First-principles data

rev-vdW-DF2 gives an ordered monolayer of the thiol C7H8S (R-SH → RS* + H*, R = benzyl, H* on a surface anion) on pristine GaN(101̄0) (molecular coverage 4.06 nm⁻², 2 per periodic cell) a mean number of surface anchoring bonds of 1.5 per molecule and an average S–Ga bond length (molecule–surface) of 2.42 Å. rev-vdW-DF2 predicts that an ordered monolayer of the silanetriol C6H8O3Si (O-H* + R-Si(OH)3 → O-Si(OH)2R* + H2O, R = phenyl) on hydroxylated m-ZrO₂(1̄11), 4.5 bridging OH groups per nm² (molecular coverage 4.51 nm⁻², 2 per periodic cell) (remark: the silanes aren't cross-linked; includes a rearrangement of the surface) has a mean number of surface anchoring bonds of 2 per molecule, an average Si–O bond length (molecule–surface) of 1.64 Å and an average O–Zr bond length (molecule–surface) of 2.47 Å. rev-vdW-DF2 gives an ordered monolayer of the carboxylic acid C8H8O2 (R-COOH → RCOO* + ½ H2, R = benzyl) on pristine TiN(100) (molecular coverage 3.74 nm⁻², 1 per periodic cell) a mean number of surface anchoring bonds of 2 per molecule and an average O–Ti bond length (molecule–surface) of 2.08 Å. rev-vdW-DF2 gives an ordered monolayer of the phosphonic acid C6H7O3P (R-PO(OH)2 → RPO3H* + H*, R = phenyl, H* on a surface anion) on bare tetragonal SrTiO3(001), SrO-ended (molecular coverage 2.2 nm⁻², 2 per periodic cell) (remark: protons moved, so the layer isn't quite the equation's product; includes a rearrangement of the surface) a mean number of surface anchoring bonds of 5 per molecule and an average O–Sr bond length (molecule–surface) of 2.61 Å. rev-vdW-DF2 gives an ordered monolayer of the carboxylic acid C7HF5O2 (R-COOH → RCOO* + H*, R = pentafluorophenyl, H* on a surface anion) on pristine AlN(101̄0) (molecular coverage 3.24 nm⁻², 2 per periodic cell) a mean number of surface anchoring bonds of 2 per molecule and an average O–Al bond length (molecule–surface) of 1.89 Å.